Simulation summary

Task: estimate the r2SCAN ΔSCF on r2SCAN+rVV10 geometries result for an S atom (bonded to H and C, and to Zr of the surface; donating an H bond to O) of intact adsorbed BuSH on hydroxylated (-111) face of monoclinic-phase ZrO2 bearing 4.5 bridging OH groups per square nanometer (adsorbate coverage of 0.75 per nm²) (remark: not checked against measurements; at best metastable, as a reacted form is lower; a bond of the surface opens).
Answer: core-level S 2p3/2 binding-energy shift (relative to S bonded to H and C in gaseous BuSH) -1.48 eV, initial-state part of the S 2p3/2 shift (relative to S bonded to H and C in gaseous BuSH) 0.22 eV and final-state (screening) part of the S 2p3/2 shift (relative to S bonded to H and C in gaseous BuSH) -1.70 eV